Calculated properties

| Crystal | System | Functional | Distance from Re to Si (the 4th nearest Si among the neighbors of Re and of its starting site) [Å] | Stretching force constant between Re and Si (the 4th nearest Si among the neighbors of Re and of its starting site) [eV/Å²] |
|---|---|---|---|---|
| 4H-SiC | Re replacing C (Re$_{\mathrm{C}}$), 4H, C(k) site, q = +1, 2 unpaired electrons, off-center Re | r2SCAN | 2.60 | 2.6 |